Calculated properties

Formula; Space group; Method; Density [g/cm³]; Energy above competing phases [meV/atom]; Cohesive energy [eV/atom]
NaBa4Lu3H6O6; P21/c; DFT-r2SCAN; 6.26; 18; 4.80